Calculated properties

Formula & Space group & Functional & Result \\
\hline
Sc4RhPdCu2 & R-3m, No. 166 & r2SCAN & Drude plasma frequency 5.08 eV; rms Fermi velocity ⟨v_F²⟩^(1/2) 5.34 ×10⁵ m/s; ρ0λ product 10.6 ×10⁻¹⁶ Ω m²; minimum unscreened plasma frequency 5.01 eV; maximum plasma energy ħω_p 5.11 eV; product of bulk resistivity and mean free path (ρ0λ) along the optimal axis 10.5 ×10⁻¹⁶ Ω m² \\
InGa2I3 & I4/mmm & r2SCAN with spin–orbit coupling & VB spin splitting 0.00 meV; valence-band spin-splitting constant 0.00 eV Å; conduction-band spin splitting 0.00 meV; linear spin-splitting coefficient of the conduction band 0.00 eV Å \\
BiSc6Se2S3 & C2/m, No. 12 & r2SCAN & ratio of absorption cross-section to particle volume for a small sphere suspended in water at wavelengths of 400 to 700 nm 24 μm²/μm³; ratio of absorption cross-section to particle volume for a small sphere suspended in water at wavelengths of 700 to 1350 nm 10 μm²/μm³ \\
PtCu4Zn4 & I4/mmm, No. 139 & r2SCAN & mean Bader charge on platinum atoms -0.99 e; mean Bader charge on copper atoms -0.06 e; mean Bader charge on zinc atoms 0.30 e \\
Fe2WO6 & Pnnm, No. 58 & r2SCAN+U & principal component of the electric field gradient at the iron site 2.38 ×10²¹ V/m²; Fe-site field-gradient asymmetry parameter 0.73; principal component of the electric field gradient at the tungsten site -27.0 ×10²¹ V/m²; W-site field-gradient asymmetry parameter 0.44 \\
HfRhZn2 & Pmmn, No. 59 & r2SCAN & shear modulus of elasticity 56.8 GPa; E-modulus 151 GPa; Poisson ratio (ν) 0.33; D_calc 11.1 g cm⁻³; hydrostatic bulk modulus 147 GPa; Ranganathan–Ostoja-Starzewski anisotropy index 0.25 \\
Cs2V5O13 & I4mm, No. 107 & r2SCAN+U shifted to the HSE06 gap & n(0) 1.95; high-frequency dielectric constant 3.80; RI at 589 nm 2.08; optical birefringence (λ → ∞) 0.074; birefringence (λ = 589 nm) 0.005; lowest photon energy with direct absorption coefficient α_dir ≥ 1 μm⁻¹ 2.62 eV \\
KAtBr2 & R-3m, No. 166 & r2SCAN+rVV10 & ΔE(VB1–VB2) 0.00 eV \\